dipalladium silicide (P-62m, no. 189), Co solute, rich limits set by the pure elements or spontaneous vacancies, ignoring other compounds
functional: optB86b-vdW on r²SCAN geometries
remark: the same calculation in r2SCAN missed its lab check; this route is in doubt
activation energy for Pd-vacancy-mediated diffusion at equilibrium under Pd-rich conditions, referenced to the most stable site: 3.23 eV
Si-rich equilibrium activation enthalpy of diffusion via V_Pd, with its most stable site as the zero of energy: 2.15 eV